Simulation summary

r²SCAN+rVV10 gives the band of the bend of CH bonded to two C and Ru (mixed with the C-C stretch of CH bonded to two C and Ru; the 4th highest in wavenumber of 6 such; 2 modes per cell) at the reacting site after the step RuCp2 → Ru(C5H5)* + C5H5* on Mo(110) with no preadsorbed species (slab model with a cell area of 1.1 nm²) (remark: such values missed their lab check in r2SCAN+rVV10; the product may have lower forms) a position of the band's lowest-lying mode in the harmonic approximation of 1014 1/cm and a position of the band's highest-lying mode in the harmonic approximation of 1024 1/cm.

HSE06 on r²SCAN geometries gives crystalline BAs (F-43m) containing 6.25 Te_As impurities per hundred As sites (2.3×10²¹ cm⁻³) (neutral dopants arranged periodically, fixed undoped r2SCAN cell, without spin-orbit interaction) (remark: not checked against measurements) a relative band velocity at E_F (doped/undoped, with the dopant-array band-folding correction) of 1.01, a spectral weight of the unfolded band at the Fermi surface of 98 %, a projection of the band onto Te atoms at the Fermi surface of 9.7 % and a projected weight of the undoped band on the atom to be replaced, at the Fermi surface of 3.5 %.

r²SCAN predicts that Bi_Ga in zincblende gallium arsenide (total magnetization (μB): 1 for q = +1, 0 for q = 0) has a ΔQ (+1/0) of 1.37 amu^½ Å and a largest atom displacement on changing charge state, +1/0 of 0.05 Å.

transition-state theory with Eckart tunneling on ωB97M-V//ωB97X-D3(BJ) predicts that RuCl2(CO)3 + HI → RuClI(CO)3 + HCl (gas-phase protonolysis) (remark: this method missed its lab check on rates; in ωB97M-V at 300 °C it's limited by collisions, so only an upper bound; overstated, as the saddle lies below the reactants) has a log10 of the high-pressure-limit rate constant (cm³ molecule⁻¹ s⁻¹) at 100 °C of -9.6, a log10 of the high-pressure-limit rate constant (cm³ molecule⁻¹ s⁻¹) at 200 °C of -9.6, a log10 of the high-pressure-limit rate constant (cm³ molecule⁻¹ s⁻¹) at 300 °C of -9.5 and a log10 of the high-pressure-limit rate constant (cm³ molecule⁻¹ s⁻¹) at 400 °C of -9.5.

HSE06 ΔSCF on r²SCAN geometries gives an In atom (neighbours O at 2.10, 2.11, 2.17, 2.18, 2.19 and 2.21 Å; nearest metal Ga at 3.12 Å; 2.53 Å from the defect) at interstitial H (charge +1; as a hydroxyl; nearest metals In at 2.5 Å, Ga at 2.7 Å, In at 2.7 Å, In at 2.8 Å and Ga at 2.9 Å) in amorphous In-Ga oxide (In:Ga = 1:1) (remark: not checked against measurements; a learned potential made the glass; without the cell's charged background, about 0.2 eV higher per unit of positive charge) an In 3d core-level shift (CLS) from the mean In binding energy in the pristine film of -0.31 eV.

r²SCAN+rVV10 gives the reaction Si-C + H2S → Si-SH + H-C of one molecule with one Si-C bond in non-crystalline SiC hydrogenated to 42 at.% H (cell formula Si40C44H60) (typical Si–C bond of 1.9 Å, with 4 C around the attacked Si and 2 H plus 2 Si on the leaving C, at angles of 106°, 108° and 109° to the bond, after reaction) (remark: the glass is a bond-switching model) a q_Bader(attacked Si) of 2.64 e, a net Bader charge on the departing C of -0.72 e, a Bader charge on the S atom of the molecule of -0.60 e and a Bader charge on the transferred H atom of 0.05 e.

PBEsol at r²SCAN's lattice gives the B_Si-V_O complex in hafnon (hafnium silicate) (defect charge 0, Cs point symmetry) a mean B–O distance (defect B to 3 O neighbours) of 1.400 Å.

DD-PBE0 on HSE06 geometries gives the Al_Si-O_C complex in 4H-silicon carbide in P63mc (4H polytype, charge 0, spin 1/2, on the hexagonal site of C and the quasi-cubic site of Si, about C1 symmetry, nucleus: C with 4 Si at 1.85 to 1.88 Å, 1.85 Å from the atom with the most spin) an isotropic ¹³C hyperfine coupling constant of 2.58 MHz, a dipolar part of the ¹³C hyperfine interaction, (A∥ − A_iso)/2 of 3.67 MHz and an atomic spin population (Voronoi partitioning) of 0.041 electrons.

PBEsol gives wz-AlN:Sr,Zr with 12.5% Sr and 12.5% Zr as percentages of all cation sites (unstressed, one Al36Sr6Zr6N48 SQS, uniform polarity inversion across the flat-layer hexagonal state) (remark: the same calculation in r2SCAN+rVV10 missed its lab check; real films switch at far lower fields) a forward-switching intrinsic E_c, from the steepest gradient of the energy–polarization path of 25.4 MV/cm and an E_c (intrinsic, max. path slope, backward) of 29.3 MV/cm.

a collision-limit estimate on r²SCAN-D4//PBE0-D3(BJ) predicts that the gas-phase reaction LaCp2(SMe) → LaCp2 + SMe (remark: not checked against measurements) has a log10 of the upper limit to the high-pressure-limit rate constant (s⁻¹) at 200 °C of -19.9, a log10 of the upper limit to the high-pressure-limit rate constant (s⁻¹) at 300 °C of -13.1 and a log10 of the upper limit to the high-pressure-limit rate constant (s⁻¹) at 400 °C of -8.3.

r²SCAN with a full core hole gives an O atom (neighbours Zn at 1.97 Å (which has 4 O), In at 2.02 Å (5 O), Zn at 2.04 Å (5 O); 3.74 Å from the defect) at an O vacancy (charge 0; the missing O was bonded to 1 In and 3 Zn; nearest metals Zn at 1.9 Å, In at 2.2 Å, Zn at 2.3 Å, Zn at 2.3 Å and In at 3.3 Å) in amorphous In-Zn mixed oxide with a molar In-to-Zn ratio of 2:1 (broadening of 1 eV, energy axis shifted so the ZnO peak matches experiment) (remark: not checked against measurements; a learned potential made the glass; includes a lasting rearrangement of the glass) an O K-edge absorption cross section at the 1st of 3 peaks of 0.79 Mb, an O K-edge XANES peak height (absolute cross section, 2nd of 3 peaks) of 0.91 Mb and a σ_peak (O K-edge XAS, peak 3 of 3) of 0.54 Mb.

optB88-vdW on rev-vdW-DF2 geometries gives an ordered monolayer of the thiol C7H8S (R-SH → RS* + ½ H2, R = benzyl) on bare (111)-oriented aluminum surface (packing density 3.63 molecules/nm², 1 per supercell) (remark: not checked against measurements; a thicker slab binds a little more weakly) an energy change per molecule on reaction of the gas with the uncoated surface (negative if energy is released) of -1.76 eV.

transition-state theory on HSE06//r²SCAN+rVV10 with r²SCAN+rVV10's prefactor predicts that a single Co adatom supported on a MoSe2 monolayer sheet (remark: the same calculation in r2SCAN+rVV10 missed its lab check on barriers; assumes that the spin changes freely along the path; only a scale, as the barrier is under 3 kT) has a site-to-site jump frequency per path along the easiest direction at 250 °C of 2.4e+12 s⁻¹ and a site-to-site jump frequency per path along the easiest direction at 400 °C of 4.4e+12 s⁻¹.

HSE06 (relaxed in HSE06) predicts that V_O containing one H in amorphous Al_1Sn_2Zn_4O_x (remark: a learned potential made the glass; not checked against measurements) has a site-to-site standard deviation of the minimum single-hop barrier from metal-bound H to a hydroxyl, q = +1 of 0.36 eV and a standard deviation over sites of the lowest single-hop migration barrier for H moving between metal atoms, charge state +1 of 0.67 eV.

r²SCAN-D4//ωB97X-D3(BJ) gives Cl⁻ loss from gaseous YCl3(py) upon electron attachment to leave YCl2(py) (py: pyridine) (remark: not checked against measurements) a thermodynamic energy threshold E_thr at 0 K of 1.58 eV.

PBEsol on HSE06 geometries predicts that Ca on Ga's site next to Zn on Ga's site in wurtzite GaN in P63mc (charge -1, spin 1/2, about Cs symmetry, nucleus: Ga with 4 N at 1.91 to 1.96 Å, 3.42 Å from the atom with the most spin, mean of 2 alike) (remark: the isotropic part lacks core polarization) has a Fermi contact term for ⁶⁹Ga of -12.9 MHz and a ⁶⁹Ga anisotropic hyperfine parameter b (A∥ = a + 2b) of 0.39 MHz.

r²SCAN ΔSCF on r²SCAN+rVV10 geometries gives an F atom (bonded to Si of the surface; one of 2 alike) of reacted SF4 (split into F2S (on Ni) and 2 × F (on Si)) on bare NiSi(010), in the setting Pnma, whose b is the shortest axis (coverage 0.89 per nm²) (remark: its lab check passed, but had no case like this; the thin slab distorts; the surface is metastable, as it has a lower form; other products may be lower) a F 1s BE (vs. E_F, one-point calibration to experiment) of 685.00 eV.

r²SCAN gives Ar trapped at a vacancy of Co in CoAl in Pm-3m (Ar next to 8 Al and 6 Co) (remark: run without spin, though r2SCAN would give the crystal moments) a lowest of the three local vibrational mode energies of Ar (host atoms fixed) of 26 meV, a ħω_2 of Ar in the frozen host (ω_1 ≤ ω_2 ≤ ω_3) of 26 meV and a vibrational quantum hν of Ar in a rigid host (stiffest of three modes) of 26 meV.

HSE06 on r²SCAN geometries gives an In atom (bonded to 5 O; 3.91 Å from the defect) at an O vacancy holding one H (charge -1; as H on metal; the missing O was bonded to 3 In and 1 Zn; nearest metals In at 1.7 Å, Zn at 1.7 Å, In at 2.1 Å, In at 2.5 Å and Ga at 3.6 Å) in amorphous InGaZnO4 (a-InGaZnO4) (remark: such values missed their lab check, which had only other elements; a learned potential made the glass; it may ionize in a larger cell; metals trap two of the electrons, and in HSE06 such forms are almost never as stable as charge +1) a ¹¹⁵In nuclear quadrupole coupling constant (C_Q) of 293 MHz.

optB88-vdW on rev-vdW-DF2 geometries predicts that an ordered monolayer of the thiol C11H24OS (R-SH → RS* + ½ H2, R = 11-hydroxyundecyl) on bare (111)-oriented nickel surface (packing density 4.81 molecules/nm², 1 per supercell) (remark: not checked against measurements; noisy by about 0.05 eV) has a work function of the surface without the monolayer of 5.39 eV.

a mean-field microkinetic model on RPBE//rev-vdW-DF2 (worse than guessing on published processes) predicts that Ir-on-Ir(211) thermal ALD with the Ir(C2H4)2(acac) half-cycle followed by the H2O half-cycle (doses: 10 Pa for 2 s then 100 Pa for 10 s, with 5 s purges, acac: acetylacetonate) (remark: this model missed its lab check; every site acts as a step edge in the model; the model has no sink for the precursor's carbon, so any that stays limits growth) has a T_low of the atomic layer deposition window, scanned from 50 to 400 °C of 275 °C.

r²SCAN ΔSCF on r²SCAN+rVV10 geometries gives a C atom (in C3H10NSi; bonded to 3 H and Si; one of 3 alike) of reacted SiMe3(NHSiMe3) (split into C3H10NSi (on Hf) and C3H9Si (on O)) on pristine monoclinic HfO2(001) (surface coverage 0.95 nm⁻²) (remark: not checked against measurements; the surface is metastable, as it has a lower form; other products may be lower) a core-level C 1s binding-energy shift (relative to C bonded to 3 H and Si in gaseous SiMe3(NHSiMe3)) of -0.51 eV, an initial-state part of the C 1s shift (relative to C bonded to 3 H and Si in gaseous SiMe3(NHSiMe3)) of 0.62 eV and a final-state (screening) part of the C 1s shift (relative to C bonded to 3 H and Si in gaseous SiMe3(NHSiMe3)) of -1.13 eV.

HSE06 on r²SCAN geometries predicts that an O atom (bonded to 2 Ga and 1 Zn; 3.92 Å from the defect) at interstitial H (charge -1; as H on metal; nearest metals Ga at 1.7 Å, Ga at 1.9 Å, Ga at 2.7 Å, Ga at 3.3 Å and Ga at 3.4 Å) in amorphous Ga-Zn mixed oxide with a molar Ga-to-Zn ratio of 5:1 (remark: such values missed their lab check; a learned potential made the glass; usually not the lowest form at this charge) has a nuclear quadrupole coupling constant C_Q of ¹⁷O of 5.88 MHz.

r²SCAN+rVV10 on rev-vdW-DF2 geometries predicts that an ordered monolayer of the alkyne C8H6 (R-C≡CH → RCC* + ½ H2, R = phenyl) on bare (111)-oriented silver surface (packing density 4.63 molecules/nm², 2 per supercell) (remark: not checked against measurements) has an energy change per molecule on reaction of the gas with the uncoated surface (negative if energy is released) of -0.62 eV and a work function of the surface without the monolayer of 4.53 eV.